First-principles data

- amorphous Si67N33 at 2.723 g/cm³: r2SCAN+rVV10 (remark: a learned potential made the glass) constant-volume specific heat (harmonic approximation, 100 K) 0.230 J/g·K, constant-volume specific heat (harmonic approximation, 150 K) 0.391 J/g·K, constant-volume specific heat (harmonic approximation, 200 K) 0.524 J/g·K, constant-volume specific heat (harmonic approximation, 250 K) 0.629 J/g·K, constant-volume specific heat (harmonic approximation, 300 K) 0.711 J/g·K, constant-volume specific heat (harmonic approximation, 400 K) 0.824 J/g·K